Calculated properties

## LaRhF6 [R-3]
DFT (r2SCAN) results
remark: without LO-TO splitting
top zone-centre optical mode: 576 cm^-1

## LiBeP [F-43m]
DFT (r2SCAN) results
formation enthalpy: -0.60 eV/atom

## BaAg2GaSn [Imm2]
DFT (r2SCAN) results
a: 4.613 Å
unit-cell parameter b: 4.768 Å
lattice constant c: 11.43 Å
ρ_calc: 7.153 g cm⁻³
average nearest-neighbor distance ⟨dNN⟩: 2.850 Å

## GeSn2 [P3m1]
DFT (r2SCAN) results
cell volume per atom: 31.2 Å3/atom

## CaTlInBr2Cl2 [Cm]
GW (G0W0 from HSE06) results
theoretical band gap: 4.64 eV

## SrIrCuZn [R3m], -0.5% [1-100] uniaxial strain
DFT (r2SCAN) results
remark: without LO-TO splitting
top zone-centre optical mode: 243 cm^-1

## TiNbAl [P63/mmc]
HISS results
density of states within about 0.2 eV of the Fermi energy: 0.263 states/eV per atom

## Mg5ZnO6 [R32], under biaxial strain of +1% in the (0001) plane, other dimensions fixed
DFT (r2SCAN) results
ΔE vs. the undeformed cell: 1.985 meV atom⁻¹
average in-plane stress (tensile positive): 3.150 GPa